Computed values

GeSiCSn [P3m1] by PBEsol => cell volume per atom 18.4 Å^3/atom
cubic Nb$_3$Sb [No. 223], As atom occupying a Sb lattice site (As$_{\mathrm{Sb}}$), on 1 of 8 sublattice sites by PET-MAD-S 1.6 (machine-learned potential) => substitution energy E$_{sub}$ -0.22 eV
rhombohedral elemental bismuth(0001) [No. 166], 19.2 Å thin film by PBE (remark: doubtful: it includes the strain energy of another functional's geometry) => surface energy per unit area 0.16 J/m2; vs expt.: Bi (phase not stated): mean surface energy 0.55 J/m² (523 K)
PtCu$_2$Al$_2$, thin (001)-oriented layer, ~13 Å slab cut parallel to {110} of the tetragonal parent structure, with Ag occupying the outermost Cu sites by AM05 => density of states within about 0.2 eV of the Fermi energy 0.313 states/eV per atom
BP [P63/mmc], sheet, 5 layers by r2SCAN => ionization energy 5.34 eV
trigonal InAl$_3$N$_3$As [No. 156], neutral As vacancy defect (v$_{\mathrm{As}}$), +3% biaxial epitaxial strain on (0001) (ordered-phase indexing), 32-atom simulation cell by PBEsol => density of states within about 0.4 eV of the Fermi energy 0.134 states/eV per atom
trigonal In$_3$PAs$_2$(11$\bar{2}$0) [No. 156], 6.4 Å thin film by PBE => EA 4.44 eV
4Hb-tantalum(IV) selenide [No. 194] by PBE+D3(BJ) => density of states within about 0.4 eV of the Fermi energy 0.535 states/eV per atom
orthorhombic TiGeSi [No. 43] by PBEsol => cell volume per atom 14.7 Å^3/atom
trigonal ScAgP$_2$S$_6$ [No. 163], Hf atom occupying a Sc lattice site (Hf$_{\mathrm{Sc}}$), on 1 of 4 sublattice sites by PBE+D3(BJ) (remark: doubtful) => substitution energy E$_{sub}$ 1.63 eV
orthorhombic BaBiO$_2$Cl(100) [No. 63], 5.8 Å thin film by r²SCAN+D3(BJ) => ionization energy 6.46 eV
tetragonal Ba$_2$TiSnO$_6$ [No. 99] by PBEsol => a 5.708 Å, c-axis lattice parameter 4.128 Å
orthorhombic ordered Ta$_{0.25}$Nb$_{0.75}$N [No. 25], neutral Nb vacancy defect (v$_{\mathrm{Nb}}$) (site 3 of 3), 32-atom cell, chemical potentials of the pure elements by rev-vdW-DF2 (remark: doubtful: it includes the strain energy of another functional's geometry) => defect formation enthalpy ΔH$_f$ 2.32 eV
ordered GeTe$_{0.75}$Se$_{0.25}$, two-dimensional (2D) nanosheet by HSE06 => ionization energy 4.59 eV
SnPb$_3$S$_2$Se$_2$, two-dimensional (2D) nanosheet by PBEsol => calculated electronic band gap 1.20 eV
cubic Cs$_2$PtI$_6$ (cesium hexaiodoplatinate(IV)) [No. 225] by r2SCAN => incompressibility 10 GPa
monoclinic AlTaO$_4$ (aluminum orthotantalate) [No. 13], neutral O vacancy defect (v$_{\mathrm{O}}$) (next to 1 Al and 2 Ta), supercell size: 24 atoms by HSE06@PBE => calculated largest energy gap near the Fermi level 3.192 eV, calculated energy separation between the highest filled and lowest empty states 1.960 eV
orthorhombic ordered Sn$_{0.5}$Ge$_{0.5}$Se [No. 26] by rVV10 => a 4.088 Å, b lattice parameter 4.559 Å, c-axis lattice parameter 11.55 Å
HfSiO4 [P21/c], (001) surface, 10.0 Å film by SevenNet-l3i5 (machine-learned potential) => surface energy per unit area 1.03 J/m2
low quartz (silicon(IV) oxide), (0001) slab, 9.1 Å thin film by vdW-DF-cx => ionization energy 8.48 eV; vs expt.: SiO2 (amorphous): ionisation energy 9.4 eV
tetragonal ordered Zn$_{0.4}$Cd$_{0.6}$S$_{0.8}$Te$_{0.2}$ [No. 119] by LDA (remark: doubtful: it includes the strain energy of another functional's geometry) => E$_{form}$ -0.65 eV atom⁻¹
TiPtSe$_2$STe, two-dimensional (2D) nanosheet by WC (remark: doubtful) => work function 4.68 eV
monoclinic ordered Ge$_{1.5}$Si$_{1.5}$N$_4$ [No. 6], neutral Ge on the Si site (Ge$_{\mathrm{Si}}$) (site 1 of 3), supercell size: 28 atoms by HSE06@PBE => calculated largest energy gap near the Fermi level 4.800 eV, calculated energy separation between the highest filled and lowest empty states 4.800 eV
monoclinic ordered Zr$_{0.5}$Ti$_{0.5}$Si(100) [No. 11], 10.3 Å thin film by LDA => density of states within about 0.2 eV of the Fermi energy 0.576 states/eV per atom